Simulation summary

F on O's site in amorphous In-Ga-Zn oxide (In:Ga:Zn = 3:1:1) by DD-PBE0 (remark: a learned potential made the glass; not checked against measurements; a lower hop is often missed; one hop doesn't show how mobile it is) => standard deviation over sites of the lowest single-hop barrier (charge +1, F moves to another place) 0.71 eV